Simulation summary

Task: estimate the HISS result for an N vacancy with added H near the interface of Si3N4 on the polar faces of Al0.25Ga0.75N (1.2 Å into the amorphous Si3N4 from interface 1, the metal face, (0001), of Al0.25Ga0.75N against Si3N4) (remark: one site in one model; a metastable level in HSE06; the same calculation in HSE06 missed its lab check).
Answer: ε(+1/0) − E_VBM, Al0.25Ga0.75N 2.54 eV